formula  space group  system  theory  remark  result
solid Ga(C7H9N)Cl3 (C7H9N has SMILES Cc1cncc(C)c1)  -  molecular crystal, space group P-1, 2 formula units per primitive cell  r2SCAN-D4//rev-vdW-DF2  the same calculation in rev-vdW-DF2 missed its lab check on differences between like compounds; melting and decomposition are ignored; this method overstates metal-organics' vapor pressures, on average over tenfold; a very soft mode may overstate the entropy and pressure  log10 vapour pressure (Pa) at 25 °C -2.7; log10 vapour pressure (Pa) at 100 °C 1.2; log10 vapour pressure (Pa) at 150 °C 3.0; log10 vapour pressure (Pa) at 200 °C 4.4; sublimation temperature T_sub at a vapour pressure of 1 mmHg 398 K
amorphous Ga-Zn oxide (Ga:Zn = 1:1)  -  Zn atom (neighbours O at 2.02, 2.02, 2.08, 2.10 and 2.12 Å; nearest metal Ga at 2.90 Å; 4.94 Å from the defect) at an O vacancy (charge +1; the missing O was bonded to 2 Ga and 1 Zn; nearest metals Ga at 1.6 Å, Ga at 1.8 Å, Zn at 2.5 Å, Ga at 3.0 Å and Zn at 3.3 Å)  r2SCAN  not checked against measurements; a learned potential made the glass; the isotropic part lacks core polarization; this form is never the stable one in HSE06  isotropic part of the ⁶⁷Zn hyperfine interaction 9.0 MHz; smallest-magnitude principal value of the ⁶⁷Zn hyperfine tensor 7.8 MHz; ⁶⁷Zn hyperfine coupling A_yy (intermediate-magnitude principal value) 8.6 MHz; principal ⁶⁷Zn hyperfine coupling constant of largest magnitude 10.5 MHz
a-Si3N4 with an areal density of 4.3 per nm² for NH2 and 4.3 per nm² for NH  -  tetraisopropoxohafnium adsorbed on a full inhibitor layer of acetylacetone (enol) (bound by Hacac + NH2* → C5H7O2* + NH3; 3.4 per nm²), 1.16 nm² cell  transition-state theory on optB88-vdW//r2SCAN+rVV10  not checked against measurements; crowded by its periodic images; one patch of a glass that a learned potential made; the slab has a lower form; with estimated vibrations  activation energy for molecular desorption from the Arrhenius equation at 250 °C 1.64 eV; log10(k_des/s⁻¹) for molecular desorption at 150 °C 3.6; log10(k_des/s⁻¹) for molecular desorption at 250 °C 7.4; log10(k_des/s⁻¹) for molecular desorption at 350 °C 9.9
amorphous SiBCN with 8% H (modelled as Si28B24N54C8H10)  -  one Ar atom, at one cell's bottleneck, in a ring of 4 Si, 3 B and 7 N atoms, centred 1.73 Å from the nearest atom of the undisturbed glass, closest contact Ar to H 2.07 Å  r2SCAN on r2SCAN+rVV10 geometries  not checked against measurements; the glass is a bond-switching model  permeation barrier (highest point on the lowest-barrier path through the glass, relative to the free gas) 4.57 eV; bottleneck energy of the easiest diffusion path through the glass, relative to the most stable site 4.45 eV
aqueous [ZrCl2(H2O)6]²⁺  -  dodecahedral, singlet  ωB97M-V/SMD//B3LYP-D4 with no outer waters  -  WBI(Zr–Cl) 0.81; smallest Zr–O(water) Wiberg bond index (WBI) 0.33; largest Zr–water Wiberg bond order 0.39
dissociative electron ionisation of an isolated SiF3I molecule giving neutral SiF2I, F⁺ and 2 outgoing electrons  -  -  r2SCAN-D4//ωB97X-D3(BJ)  not checked against measurements  thermochemical onset at 0 K 24.08 eV
H/β-Ga2O3(010) (reconstructed, no other adsorbates, H coverage 14.6 nm⁻²)  -  1.37 nm² cell  r2SCAN+rVV10  a rebuilt layer, which a real surface needn't reach; from a provisional projection  avg. ICOHP (Ga–O back bonds, intact), before modification, surface Ga binding 1 added H -5.02 eV; mean ICOHP of the intact Ga–O back bonds after modification, for surface Ga bonded to 1 added H -5.19 eV
4H-silicon carbide  No. 186  Ga substituting for Si (Ga_Si), 4H polytype, hexagonal (h) Si site, charge -1, no free-carrier scattering, 1e20 defects/cm³, averaged over directions  PBEsol (partly with r2SCAN force constants) + T-matrix and Boltzmann transport  the same calculation in r2SCAN missed its lab check on dopants that give free carriers; the defect's scattering is probably a little low; from a small supercell, whose images affect the defect strongly  κ_L at 200 K 354 W m-1 K-1; κ_L at 400 K 147 W m-1 K-1; κ_L at 600 K 98.0 W m-1 K-1
product complex of the gas-phase silylation Rh(C2H4)2(acac) + Si2H6 → Rh(C2H4)2(SiH3) + SiH3OC(CH3)(CHC(CH3)(O))  -  singlet; acac: acetylacetonate  ωB97X-D3(BJ)  -  Mayer BO (Rh-H, longer additional reactant–reactant bond) 0.32; net charge of the first reactant fragment from Hirshfeld population analysis 0.17 e
amorphous In-Ga-Zn oxide (In:Ga:Zn = 1:4:1)  -  Ga atom (bonded to 4 O; 3.65 Å from the defect) at interstitial H (charge -1; as H on metal; nearest metals Ga at 1.6 Å, Zn at 2.5 Å, Ga at 2.7 Å, In at 2.9 Å and In at 3.3 Å)  r2SCAN  such values missed their lab check; a learned potential made the glass; usually not the lowest form at this charge; the sign means little, as η is near 1  ⁷¹Ga NMR quadrupolar coupling parameter C_Q 7.0 MHz; asymmetry parameter of the nuclear quadrupole interaction 1
amorphous-phase InGaZnO4  -  O atom (bonded to 1 Ga and 2 Zn; 3.44 Å from the defect) at an O vacancy (charge 0; the missing O was bonded to 1 Ga and 2 Zn; nearest metals Zn at 1.8 Å, Zn at 2.4 Å, Ga at 3.5 Å, Zn at 3.6 Å and Zn at 3.6 Å)  r2SCAN  such values missed their lab check; a learned potential made the glass; it may ionize in a larger cell; includes a lasting rearrangement of the glass  ¹⁷O quadrupole coupling constant (C_Q) 2.90 MHz; asymmetry parameter of the nuclear quadrupole interaction 0.77
amorphous indium gallium oxide with an atomic In:Ga ratio of 3:1  -  In atom (neighbours O at 2.09, 2.13, 2.14, 2.15 and 2.24 Å; nearest metal Ga at 2.98 Å; 2.21 Å from the defect) at an O vacancy (charge +1; the missing O was bonded to 1 In and 2 Ga; nearest metals Ga at 1.7 Å, Ga at 2.2 Å, In at 2.2 Å, In at 3.2 Å and Ga at 3.2 Å)  HSE06 on r2SCAN geometries  a learned potential made the glass; this form is never the stable one in HSE06  s-channel spin population in the atom's projector augmented-wave sphere 0.013 electrons; n_p↑ − n_p↓ within the atomic PAW sphere 0.022 electrons; on-site d spin population (PAW sphere) 0.016 electrons
amorphous Ga-Zn oxide (Ga:Zn = 5:1)  -  O atom (neighbours Ga at 1.82 Å (which has 5 O), Ga at 1.85 Å (4 O), Zn at 2.14 Å (4 O); 1.62 Å from the defect) at an O vacancy holding one H (charge 0; as H on metal; the missing O was bonded to 2 Ga and 2 Zn; nearest metals Zn at 1.8 Å, Ga at 1.9 Å, Zn at 2.2 Å, Ga at 2.3 Å and Ga at 3.2 Å)  r2SCAN  not checked against measurements; a learned potential made the glass; this form is never the stable one in HSE06  ¹⁷O Fermi contact term -42.0 MHz; smallest-magnitude principal value of the ¹⁷O hyperfine tensor -20.7 MHz; intermediate-magnitude principal value of the ¹⁷O hyperfine tensor -21.1 MHz; ¹⁷O hyperfine tensor eigenvalue of greatest magnitude -84.0 MHz
argutite (germanium dioxide)  -  B substituting for O (B_O)  DD-RSH-CAM  -  minimum B–O interatomic distance in charge state +5 1.45 Å; displacement of B from the lattice site in charge state +5 1.74 Å; minimum B–O interatomic distance in charge state +3 1.45 Å; displacement of B from the lattice site in charge state +3 1.94 Å; minimum B–O interatomic distance in charge state +2 1.45 Å; displacement of B from the lattice site in charge state +2 1.94 Å
amorphous In-Ga-Zn oxide (In:Ga:Zn = 10:1:1)  -  O atom (bonded to 3 In and 1 Ga at 1.82 to 2.46 Å), defect-free, quenched sample 1  r2SCAN  such values missed their lab check; a learned potential made the glass  ¹⁷O quadrupole coupling constant (C_Q) 3.44 MHz; asymmetry parameter of the nuclear quadrupole interaction 0.57
SiO2 on Si(001)  -  Si dangling bond (backed by three Si, a model of the Pb1 centre) near the interface, 0.6 Å into the Si from interface 2, total charge 0, reaction: Si-H + HCl → Si-Cl + H2  HISS  one path at one site in one model; not checked against measurements  initial-state energy relative to the isolated neutral passivated site and gas-phase HCl 0.83 eV; transition-state energy E_TS referenced to the isolated neutral passivated dangling bond and HCl(g) 2.06 eV; E_FS relative to isolated neutral passivated site + HCl(g) 0.24 eV; reaction energy at infinite separation of reactants and products -0.18 eV
gaseous N2F4  -  name: tetrafluorohydrazine  r2SCAN-D4//ωB97X-D3(BJ)  -  adiabatic ionisation potential (AIP) 10.84 eV
alpha-quartz silica  -  Sn–F defect pair (Sn_Si–F_O), charge +1, atom: Sn with 4 O at 1.88 to 2.24 Å, part of the defect  r2SCAN ΔSCF  such values missed their lab check, which had only other elements  Sn 3d core-level binding energy shift relative to substitutional Sn on the Si site in charge state 0 1.63 eV; initial-state term of ΔE_B(Sn 3d) (reference: Sn on the Si site, defect charge 0) 1.78 eV; core-hole screening contribution to the Sn 3d binding-energy shift with respect to substitutional Sn_Si with charge 0 -0.15 eV
Sc vacancy on Al-terminated L12 Al3Sc(210)  -  ideal cut, lowest-energy termination  PBEsol  not checked against measurements; its lowest form is Al vacancy plus Sc vacancy plus Al adatom; a lower form of the defect may exist; this ideal face wouldn't be stable in equilibrium  300 °C effective formation energy referred to the bulk crystal at stoichiometry 0.64 eV
layered hexagonal (held flat) Al0.67Sc0.33N with P on 8.33% of the anion sites  -  stress-free, one quasi-random Al32Sc16P4N44 cell  PBEsol  not checked against measurements  lattice constant a 3.481 Å; c-axis lattice parameter 4.399 Å
Si0.5Ge0.5(100)-(2×1), with one H on each dimer atom  -  O atom (in CH3O2; bonded to C, and to Si of the surface) of reacted HCOOH (turned into CH3O2 (with H from the slab, on Si)), coverage 0.82 per nm²  r2SCAN on r2SCAN+rVV10 geometries  one random arrangement of the alloy; other products may be lower  Bader effective charge of oxygen in the ground state -1.40 e; final-state partial charge on O from Bader analysis, including the charge of the core hole -0.81 e; Bader electrons gained by the adsorbate upon core-hole creation (overestimates the charge transfer) 0.22
HfO2:Zr in the polar orthorhombic phase at 50% cation substitution, the dopants filling adjacent (010) cation planes in turn  -  stress-free, Hf16Zr16O64 cell, uniform polarization reversal with oxygen crossing the cation planes, through Pbcm  r2SCAN  not checked against measurements  transition-state energy for polarization switching, relative to the initial polar state 163.1 meV per formula unit; end-point energy difference of the switching path (final minus initial) at fixed dopant arrangement 0.0 meV per formula unit; spontaneous polarization P_s (half the switched charge along c) 68.6 μC/cm2
reaction Al(CH3)ClF* → Al(CH3)F* + Cl* on γ-TiAl(110)  -  -  non-spin-polarized r2SCAN+rVV10//rev-vdW-DF2 in VASP  the same calculation in rev-vdW-DF2 missed its lab check; these minima needn't be the lowest  forward barrier height from the neighboring reactant-side minimum to the saddle point 0.305 eV; E_a,rev from the local minimum directly following the TS 0.051 eV
OH-terminated m-HfO2(-111) (terminal OH: 2.3 nm⁻², bridging OH: 2.3 nm⁻²)  -  F atom (bonded to C; one of 3 alike) of intact adsorbed CF4, coverage 0.76 per nm²  r2SCAN ΔSCF on r2SCAN+rVV10 geometries  not checked against measurements  chemical shift ΔE_b of the fluorine 1s binding energy relative to fluorine bonded to carbon in CF4 vapour -0.73 eV; F 1s CLS in the initial-state approximation, relative to F bonded to C in isolated CF4 molecules 0.49 eV; F 1s core-level shift minus its initial-state part, relative to F bonded to C in gas-phase CF4 -1.22 eV
Co native oxide surface model: wurtzite CoO(0001), 5.7 OH/nm², all bridging  -  reaction O-H* + HfCl4 → O-HfCl3* + HCl at a full inhibitor layer of acetylacetone (enol) (bound by Hacac + OH* → C5H7O2* + H2O; 2.8 per nm²), 1.40 nm² cell, gas at 10 Pa  transition-state theory on optB88-vdW//r2SCAN+rVV10  not checked against measurements; from a constrained structure, not a true saddle; the products lie above the transition state; this method nearly closes the oxide's gap; with estimated vibrations  log10 of the site-normalised net rate (s⁻¹) at 150 °C, parallel reactions not considered 4.1; log10 of the site-normalised net rate (s⁻¹) at 250 °C, parallel reactions not considered 4.1; log10 of the site-normalised net rate (s⁻¹) at 350 °C, parallel reactions not considered 4.1
reaction Si(OH)3(OSi(OH)3) + H2O = 2 Si(OH)4 in aqueous medium  -  undissociated molecules at 1 mol/L in pure water, no explicit solvent  LC-ωPBE-D3(BJ)/SMD//B3LYP-D4  checked against only a few measurements  G(products) − G(reactants) at 25 °C 1.8 kJ mol⁻¹
amorphous gallium zinc oxide with an atomic Ga:Zn ratio of 2:1  -  Zn atom (bonded to 5 O; 3.20 Å from the defect) at interstitial H (charge -1; as H on metal; nearest metals Ga at 1.6 Å, Ga at 2.1 Å, Ga at 2.9 Å, Zn at 3.1 Å and Zn at 3.2 Å)  HSE06 on r2SCAN geometries  such values missed their lab check; a learned potential made the glass; usually not the lowest form at this charge; includes a lasting rearrangement of the glass  C_Q(⁶⁷Zn) -13.2 MHz
H at an interstitial site in a-In2O3  -  180-atom sample no. 4  HSE06 (relaxed in HSE06)  a learned potential made the glass; the activation energy is too high, to judge by measurements  long-range migration barrier from the lowest-energy site, charge state +1 1.34 eV
NiAl  Pm-3m  Ni vacancy  PBEsol + dilute-defect thermodynamics  the same calculation in r2SCAN missed its lab check on diffusion in compounds  Arrhenius formation energy at 300 °C at exact stoichiometry 0.67 eV; E_f^eff (300 °C, 0.2 at.% excess Al) 0.00 eV; E_f^eff (300 °C, 0.2 at.% excess Ni) 1.00 eV
rock-salt LaSe  Fm-3m  r2SCAN structure  LAK  without dispersion, so weakly bound layers or chains may lie too far apart  Fermi velocity averaged over the Fermi surface 7.71 ×10⁵ m/s
In vacancy with added H near the amorphous HfO2/amorphous In3GaZn2O8 interface  -  3.2 Å into the amorphous In3GaZn2O8 from interface 1  HSE06  one site in one model; shallow levels aren't counted; includes a wider rearrangement of the stack  energetically favored charge state with the Fermi level at the top of the valence band of amorphous In3GaZn2O8 2 e; charge state of lowest formation energy at the conduction band minimum of amorphous In3GaZn2O8 -2 e
hydroxylated α-Al2O3(0001), with 15.3 bridging OH per nm²  -  surface O atom (bonded to H and 2 Al, and to Al of the adsorbate; donating 2 H bonds to O; 0.1 Å above the adsorbate-free surface's top heavy atom) beside the adsorbed product of the step O-AlMe2* + O3 → O-AlMe(CH2-OOOH)* (earlier: AlMe3 monomer binds at O-H and loses Me as CH4), coverage 0.73 per nm²  r2SCAN ΔSCF on r2SCAN+rVV10 geometries  its lab check passed, but had no case like this; the product may have lower forms  O 1s core-electron binding energy (CEBE) from the adsorbate-free substrate's vacuum level on a scale anchored to one measured line 535.94 eV; oxygen 1s core-electron binding energy shift (ΔCEBE) from the same level in the substrate 1.70 eV; initial-state term of ΔE_B(O 1s) relative to the substrate line 1.21 eV; screening component of the substrate-referenced oxygen 1s binding-energy shift 0.49 eV